Computed values

Within SevenNet-l3i5 (machine-learned potential), TaIrCu3Ni (space group R3m) is found to have a B<sub>0</sub> of 190 GPa.